1. Ca₃Al₂Si₂ (C2/m), In at the Al position, site fraction 1/10: DFT-LDA density of states within about 0.4 eV of the Fermi energy 0.338 states/eV per atom
2. ordered Y₂Si₁.₅Ge₁.₅ (Cm): mBEEF density of states within about 0.4 eV of the Fermi energy 0.323 states/eV per atom
3. Ir₃Zn (I4/mmm): HSE density of states within about 0.4 eV of the Fermi energy 0.427 states/eV per atom
4. Ca₃MgIn₁₂ (P4/mmm), neutral He in an interstitial position, periodic cell with 32 atoms: r2SCAN+SOC density of states within about 0.4 eV of the Fermi energy 0.415 states/eV per atom
5. Pt₂Te₃ (R3̄c), Sb at the Pt position, site fraction 1/12: r²SCAN density of states within about 0.4 eV of the Fermi energy 0.494 states/eV per atom
6. La3Pd2CuAl3 (P31m), Y substituting for La, 1 in 9: HSE density of states within about 0.4 eV of the Fermi energy 0.428 states/eV per atom
7. Pd₂Ni₂GeSi (P4mm), Co at the Ni position, site fraction 1/8: TASK density of states within about 0.4 eV of the Fermi energy 0.172 states/eV per atom
8. Cr₆GaGe (Pm3̄), Sn at the Ga position, site fraction 1/4: HSE density of states within about 0.4 eV of the Fermi energy 0.555 states/eV per atom
9. AuCuSi (F-43m), Pt substituting for Cu, 1 in 8: WC density of states within about 0.4 eV of the Fermi energy 0.376 states/eV per atom
10. Zn₂Mo₃O₈ (P6₃mc), W at the Mo position, site fraction 1/6: GGA-PBEsol (remark: doubtful: this method may have relaxed the cell to another structure than the given one) density of states within about 0.4 eV of the Fermi energy 0.109 states/eV per atom
11. Sc4AsSb3 (Cmmm), Se substituting for Sb (site 2 of 2), 1 in 12: r2SCAN+D3(BJ) density of states within about 0.4 eV of the Fermi energy 0.190 states/eV per atom
12. V2MoIr (Fm-3m): optB88-vdW density of states within about 0.4 eV of the Fermi energy 1.234 states/eV per atom
13. Mn₂IrO₄ (Cmmm): HSE density of states within about 0.4 eV of the Fermi energy 0.194 states/eV per atom, spin polarization ratio near the Fermi energy 95.94 %, maximum atom-resolved spin moment 4.166 μB
14. V₁₅Co (Cmmm): SOGGA density of states within about 0.4 eV of the Fermi energy 1.460 states/eV per atom
15. RuZnSn₄ (I4/mcm), Cu at the Ru position, site fraction 1/4: HISS (remark: doubtful) density of states within about 0.4 eV of the Fermi energy 0.324 states/eV per atom
16. HfTi₂CrC₄ (P1̄), B at the C position (next to 2 Cr, 1 Hf and 3 Ti), site fraction 1/16: GGA-PBEsol density of states within about 0.4 eV of the Fermi energy 0.403 states/eV per atom, spin polarization ratio near the Fermi energy 21.71 %, net spin magnetic moment per cell 3.18 μB, maximum atom-resolved spin moment 0.970 μB